When a parallel MoSe2 bilayer at 50% of the in-plane displacement from AbA BcB to AbA CaC (at +1% biaxial strain, sites lettered from the bottom, anions in capitals) is calculated with HSE06-D3(BJ) on r2SCAN+rVV10 geometries (remark: not checked against measurements; sensitive to the layer spacing, which this method didn't relax), the energy relative to AbA BcB stacking is 28.46 meV per unit cell. When a surface Al atom (bonded to 5 O, and to F of the adsorbate; 3.5 Å below the adsorbate-free surface's top heavy atom) beside reacted XeF2 (split into Xe (with no bond to the surface) and 2 × F (on Al)) on amorphous Al2O3 with 7.2 OH per nm² (coverage 0.90 per nm²) is calculated with r2SCAN ΔSCF on r2SCAN+rVV10 geometries (remark: its lab check passed, but had no case like this; one small patch, and a learned potential made the glass; the surface is metastable, as it has a lower form; its calibration, in a metal, may not carry over; other products may be lower), the core-level Al 2p3/2 binding energy (from the vacuum level of the adsorbate-free surface, calibrated to one measured line) is 79.13 eV. When the 104° asymmetric (2 -3 5)/(-1 0 -1) grain boundary in NiSi (structure type MnP) decorated with C interstitials (site ranked 133 of 147 from the most stable by a learned potential, 0.79 solute atoms per nm²) is calculated with r2SCAN + Landauer transport (remark: this method missed its lab check on pure metals' clean boundaries; may depend on the cell's size; may not be converged), the specific resistance added to the clean boundary's is 0.26 fΩ m², the specific resistance is 2.20 fΩ m², the mean electron reflection probability (incident from the (2 -3 5) grain) is 55.2 %, the mean electron reflection probability (incident from the (-1 0 -1) grain) is 58.5 % and the Landauer conductance per area is 0.2587 ×10¹⁵ S/m². We ran ωB97M-V//ωB97X-D3(BJ) on the gas-phase dissociative ionization e⁻ + AlMe(AsH3) → Al(AsH3)⁺ + CH3 + 2 e⁻ (remark: not checked against measurements) and found that its thermochemical threshold energy at 0 K is 8.22 eV. We ran ωB97M-V/SMD//B3LYP-D4 on the third transition state of the Si-O cleavage reaction in the aqueous etching of SiO2 by HF (modeled with the Si(OSiH3)3-OSiH3 cluster) (3 further explicit waters, etchant at 1 mol/L, associative path; at this point: Si-O breaks) and found that its Si-O Wiberg bond order (bond to the leaving group) is 0.20, its intrinsic atomic orbital charge on the central Si is 1.94 e and its intrinsic atomic orbital charge on the leaving O is -0.86 e. We ran r2SCAN+rVV10 on acetic acid adsorbed on Si(111), with one CH3 on each top Si atom (coverage 0.87 per nm², intact) (remark: not checked against measurements) and found that its adsorption energy (negative if bound) is -0.28 eV. When a Ti atom (bonded to 5 N at 2.04 to 2.14 Å and 1 Cl at 2.42 Å; bonded to the added Cl; in the electrode's outer plane) at Cl on O's site (2.3 Å into the amorphous HfO2 from the electrode's outer plane) in a stack of amorphous HfO2 between TiN(001) electrodes with 5.2 more O per nm² is calculated with r2SCAN ΔSCF (remark: atoms' shifts narrowly missed their lab check; one small model of the interface; the stack has a lower, rebuilt form), the core-level Ti 2p3/2 binding energy (from the Fermi level, calibrated to one measured line) is 455.55 eV and the core-level Ti 2p binding-energy shift (relative to the mean line inside the electrode without the defect) is 0.49 eV. When the gas-phase dissociative electron attachment e⁻ + SiMe3(O2CH) → SiMe3 + O2CH⁻ is calculated with PBE0-D3(BJ)//ωB97X-D3(BJ) (remark: not checked against measurements), the thermochemical threshold energy at 0 K is 1.76 eV. When the aqueous reaction Si(OH)3-N(SiH3)2 + HF + H3PO4 (Si–N cleavage, silicon nitride cluster model) (3 further explicit waters, etchant at 1 mol/L, its parts already together, associative path) is calculated with PBE0-D3(BJ)/SMD//B3LYP-D4 (remark: this method missed its lab check), the Gibbs energy of the reactant complex relative to the separated reactants (25 °C) is 12.9 kJ/mol, the Gibbs energy of the first transition state relative to the separated reactants (Si-F forms, 25 °C) is 57.2 kJ/mol, the Gibbs energy of the first intermediate relative to the separated reactants (adduct, 25 °C) is 37.0 kJ/mol, the Gibbs energy of the second transition state relative to the separated reactants (2 H transfers, 25 °C) is 36.3 kJ/mol, the Gibbs energy of the second intermediate relative to the separated reactants (adduct, 25 °C) is 27.7 kJ/mol and the Gibbs energy of the third transition state relative to the separated reactants (H transfer, 25 °C) is 46.0 kJ/mol. When one Ge atom in Ir(111) (substitutional site, top surface layer) is calculated with rev-vdW-DF2, the height of Ge above the clean surface's top atoms is 0.15 Å, the displacement of Ge from the lattice site is 0.15 Å, the distance from Ge to the nearest Ir is 2.77 Å, the Bader charge of Ge is 0.44 e and the largest displacement of a host atom is 0.04 Å. When the aqueous reaction Si(NHSiH3)2F-NHSiH3 + HF + H3PO4 (Si–N cleavage, silicon nitride cluster model) (3 further explicit waters, etchant at 1 mol/L, its parts already together, associative path) is calculated with PBE0-D3(BJ)/SMD//B3LYP-D4 (remark: this method missed its lab check), the Gibbs energy of the third intermediate relative to the separated reactants (adduct, 25 °C) is -13.9 kJ/mol, the Gibbs energy of the fourth transition state relative to the separated reactants (2 H transfers, 25 °C) is -8.5 kJ/mol, the Gibbs energy of the fourth intermediate relative to the separated reactants (adduct, 25 °C) is -43.2 kJ/mol, the Gibbs energy of the fifth transition state relative to the separated reactants (Si-N breaks, 25 °C) is -4.0 kJ/mol and the Gibbs energy of the product complex relative to the separated reactants (25 °C) is -44.8 kJ/mol. When the band of the N-H stretch of hydrogen-bonded NH bonded to Al and Hf (one mode per cell) at the reacting site after the step N-H* + HfCl4 → N-HfCl3* + HCl on AlN(10-10) passivated with one NH2 group on every outermost Al and one H atom on every outermost N (0.9 nm² cell) is calculated with GGA-PBEsol (remark: the product may have lower forms), the mean length of the stretching bonds is 1.052 Å.